Calculated properties

Ga₂Al₂BP₅ in Cm, #8; HSE06 (remark: doubtful: it includes the strain energy of another functional's geometry); excess enthalpy over a mechanical mixture of Cm Ga₂Al₃P₅ and Cm Ga₂B₃P₅ 61.27 meV per atom